First-principles data

Formula	Space group	Method	Result	measured
CrV2O4	I41md	DFT (r2SCAN)	mass per unit volume 5.31 g/cm³; E_compound − E_competing phases 75 meV per atom; cohesive energy 5.85 eV per atom	-
ScNbI6	P2/m	r2SCAN+D4	mass per unit volume 4.98 g/cm³; E_compound − E_competing phases 30 meV per atom; density of states at the Fermi level 0.00 per eV per atom	-
SbSCl7	P-1	r2SCAN+D4	mass per unit volume 2.59 g/cm³	-
Cu2Co9O11	P-3m1	r2SCAN+U	mass per unit volume 6.18 g/cm³; E_compound − E_competing phases 50 meV per atom; density of states at the Fermi level 0.26 per eV per atom	-
Pd2Se3Cl	P-1	r2SCAN+rVV10	mass per unit volume 6.08 g/cm³; E_compound − E_competing phases 33 meV per atom; cohesive energy 3.46 eV per atom	-
ReRuB4	P-6m2	DFT (r2SCAN)	mass per unit volume 10.22 g/cm³; cohesive energy 6.83 eV per atom; density of states at the Fermi level 0.18 per eV per atom	-
YMn3NiB	P6/mmm	DFT (r2SCAN)	mass per unit volume 6.20 g/cm³; cohesive energy 4.34 eV per atom; density of states at the Fermi level 0.576 per eV per atom	-
iridium(III) bromide	R-3	r2SCAN+D4	mass per unit volume 6.77 g/cm³	IrBr3 (monoclinic, C2/m): density 6.82 g/cm³ (298 K)